According to DFT-LDA, tetragonal PtBaN (space group P4₂/mmc) has a DOS within ~0.2 eV of E_F of 0.280 states/eV per atom, a shear modulus (VRH average) of 49.78 GPa, an E_Hill of 130.7 GPa, a second-order elastic constant C11 of 296.4 GPa, a second-order elastic constant C12 of 63.22 GPa and a second-order elastic constant C13 of 61.07 GPa.
According to HSE03+SOC, monoclinic Al₅Rh₂Ti (space group Cm) (ε_[001] = -1.6%, uniaxial) has a DOS within ~0.2 eV of E_F of 0.414 states/eV per atom.
At the r²SCAN level, TaIrCu4 (space group F-43m) shows a DOS within ~0.2 eV of E_F of 0.208 states/eV per atom, a shear modulus (VRH average) of 98.52 GPa, an E_Hill of 259.2 GPa, a second-order elastic constant C11 of 385.4 GPa, a second-order elastic constant C12 of 158.8 GPa and a second-order elastic constant C44 of 89.72 GPa.
According to GGA-PBEsol, monoclinic B₅N₃As₂ (space group Cm) (biaxial ε_∥ = -1%, (001) plane) has a DOS within ~0.2 eV of E_F of 0.065 states/eV per atom, a strain energy of 2.527 meV atom⁻¹ and a mean in-plane stress σ_∥ (positive = tensile) of -4.253 GPa.
At the GGA-PBEsol level, tetragonal Al₃CoPt₂ (space group P4/mmm) shows a DOS within ~0.2 eV of E_F of 0.538 states/eV per atom, a shear modulus (VRH average) of 66.74 GPa, an E_Hill of 180.3 GPa, a second-order elastic constant C11 of 276.2 GPa, a second-order elastic constant C12 of 149.1 GPa and a second-order elastic constant C13 of 180.8 GPa.
At the r²SCAN level, tetragonal RuSr₂S₄ (space group I4/mmm) (at a pressure of 1 GPa) shows a DOS within ~0.2 eV of E_F of 0.632 states/eV per atom.
According to GGA-PBEsol, cubic TiNbLaKO₆ (space group F-43m) has a DOS within ~0.2 eV of E_F of 0.209 states/eV per atom.
At the DFT-LDA level, cubic HgKBr₃ (space group Pm-3m) shows a DOS within ~0.2 eV of E_F of 0.176 states/eV per atom.
According to r²SCAN, tetragonal Al₂Ga₂Lu (space group I4/mmm) (biaxial ε_∥ = +2%, (001) plane) has a DOS within ~0.2 eV of E_F of 0.443 states/eV per atom and a mean in-plane stress σ_∥ (positive = tensile) of 2.383 GPa.
At the rev-vdW-DF2 level, tetragonal Au₃Sr₄Sb (space group I4/mmm) ((001) in-plane biaxial strain of +2%, no out-of-plane cell relaxation) shows a DOS within ~0.2 eV of E_F of 0.564 states/eV per atom.
At the SCAN level, La2V2C3 (space group C2/m) (on the lattice of La2Cr2C3) shows a DOS within ~0.2 eV of E_F of 0.510 states/eV per atom.
At the GGA-PBEsol level, cubic Cu₄TaMg (space group F-43m) shows a DOS within ~0.2 eV of E_F of 0.701 states/eV per atom.